r²SCAN+U gives the (100) facet of nickel ultraphosphate (P21/c) (top layer O, then P, from the bulk band edges) an electron affinity of 3.92 eV.
r²SCAN+rVV10 gives the (10-10) facet of Ge3TeSe2 (P3m1) (top layer a half layer of GeSe, then GeTe, from the bulk band edges) an electron affinity of 4.26 eV.
HSE06 predicts that the (116) facet of Ba2ZnF6 (I4/mmm) (top layer F, then a half layer of F and Ba, from the bulk band edges) has an electron affinity of 1.06 eV.
r2SCAN predicts that the (130) facet of Ca3C3Cl2 (Cmcm) (top layer Cl, then Ca, from the bulk band edges) has an electron affinity of 1.97 eV.
HSE06 predicts that the (100) facet of BaAl4O7 (Pmn21) (top layer Al, then 2 O, from the bulk band edges) has an electron affinity of 1.87 eV.
HSE06 gives the (201) facet of calcium D-gluconate (C2) (top layer H (out of HO), then O, HO (out of H3O), H2C2, 2 H (out of H3O), HC2, O (out of HO) and O, from the bulk band edges) an electron affinity of 1.85 eV.
r2SCAN predicts that the (100) surface of CaCu3O4 (Pm-3n) (ending in half a plane of CaCu2 over CuO4, from the bulk band edges) has an electron affinity of 2.78 eV.
r2SCAN predicts that the (010) facet of KDy(SO4)2·H2O (P21/c) (top layer OH, then OH and O, from the bulk band edges) (remark: 4f levels left out) has an electron affinity of 1.49 eV.
r²SCAN+U gives the (001) surface of Mg4W2O9 (C2/c) (ending in Mg over 3 O, from the bulk band edges) an electron affinity of 1.68 eV.
r2SCAN gives the (01-11) facet of La2CF2 (P-3m1) (top layer F, then La, from the bulk band edges) an electron affinity of 2.11 eV.
r2SCAN predicts that the (211) facet of argyrodite Li6O(PO4)Br (top layer Br (out of O2PBr), then Li, O and 2 Li, from the bulk band edges) has an electron affinity of 0.96 eV.
HSE06 gives the (011) facet of Ba2GaSbS5 (Pnma) (top layer BaS, then SbS2, from the bulk band edges) an electron affinity of 2.08 eV.
r2SCAN gives the (101) facet of orthorhombic strontium digermanide (top layer SrGe2, then Ge, from the bulk band edges) an electron affinity of 3.37 eV.
r²SCAN+rVV10 predicts that the (011) facet of C16H12CdN10S2 (P-1) (top layer H, then CH, from the bulk band edges) has an electron affinity of 2.56 eV.
r2SCAN gives the (001) facet of ordered In0.125Al0.875N (Cm) (top layer InAlN2, then Al2N2, from the bulk band edges) an electron affinity of 1.77 eV.
r2SCAN gives the (10-11) facet of NaTmS2 (R-3m) (top layer a half layer of Na, then S, from the bulk band edges) (remark: 4f levels left out) an electron affinity of 2.65 eV.
HSE06 gives the (010) facet of Rb3NpO4(OH)2·H2O (P21/c) (top layer OH, then RbH, from the bulk band edges) an electron affinity of 2.39 eV.
HSE06 predicts that the (001) surface of Zr3SnO8 (I-42m) (ending in 2 O over ZrSn, from the bulk band edges) has an electron affinity of 3.04 eV.
r2SCAN predicts that the (210) surface of Ca3BN3 (P4/mmm) (ending in half a plane of Ca2N over CaBN2, from the bulk band edges) has an electron affinity of 1.33 eV.
r²SCAN+rVV10 gives the (100) surface of SiSeS (P21/c) (ending in Se over S, from the bulk band edges) an electron affinity of 3.33 eV.
r2SCAN predicts that the (110) facet of LiB13C2 (Imma) (top layer B, then B, from the bulk band edges) has an electron affinity of 2.99 eV.
HSE06 predicts that the (116) facet of In2GaAs3 (I-4m2) (top layer In2GaAs3, then In2GaAs3, from the bulk band edges) has an electron affinity of 4.58 eV.
HSE06 predicts that the (011) facet of antimony dioxide (Pnna) (top layer 0.5 O (out of 2 O), then a half layer of Sb, 1.5 O (out of 2 O) and Sb, from the bulk band edges) has an electron affinity of 5.04 eV.
r2SCAN predicts that the (110) facet of Pb2MgTeO6 (Fm-3m) (top layer 2 O, then Pb2MgTeO2, from the bulk band edges) has an electron affinity of 3.16 eV.